DFT results

Within HSE06, Ba3Ru2OsO9 [R-3m] is found to have a calculated least direct gap of 0.75 eV. Cs3ScBi2 [Ibam, #72] was studied in HSE06, where its calculated least direct gap equals 0.93 eV, its calculated band gap with spin-orbit coupling equals 0.74 eV and its calculated least direct gap with spin-orbit coupling equals 0.74 eV. MnV2SbO8 [Cmmm] was studied in HSE06, where its calculated least direct gap equals 2.12 eV and its calculated band gap with spin-orbit coupling equals 1.87 eV. Cs3YF7 [Cm, #8] was studied in HSE06, where its calculated least direct gap equals 3.00 eV. Within HSE06, FeSn(BO3)2 [P-1, #2] is found to have a calculated least direct gap of 3.02 eV and a calculated band gap with spin-orbit coupling of 3.02 eV. Within HSE06, BaEu2PdO5 [P4/mbm, #127] is found to have a calculated least direct gap of 2.34 eV. Within HSE06, CaMn3Cl8 [R-3m] is found to have a calculated least direct gap of 4.92 eV. Within HSE06, Cs4Ca3Cl10 [I4/mmm, #139] is found to have a calculated least direct gap of 6.81 eV and a calculated band gap with spin-orbit coupling of 6.64 eV.